Task: estimate the r²SCAN result for ScZr2 [P6/mmm].
Answer: bulk modulus 84 GPa

Q: What does r²SCAN give for orthorhombic CaPtGe2 [Immm]?
A: The bulk modulus is 100 GPa.

Q: What does r2SCAN+rVV10 give for (NO)(IF5)(NO3) [P-1]?
A: The bulk modulus is 16 GPa.

Task: estimate the r2SCAN+rVV10 result for orthorhombic SrCaMgBi2 [Cmc21].
Answer: bulk modulus 35 GPa